First-principles data

We ran HSE06 on r2SCAN geometries on an O atom (bonded to 1 In and 2 Ga; 3.12 Å from the defect) at interstitial H (charge -1; as H on metal; nearest metals Ga at 1.5 Å, Zn at 2.5 Å, In at 2.6 Å, Zn at 2.9 Å and In at 3.3 Å) in amorphous InGaZnO4 (cooled at 270 K/ps) (remark: such values missed their lab check; a learned potential made the glass; usually not the lowest form at this charge) and found that its quadrupole coupling C_Q of ¹⁷O is 5.67 MHz.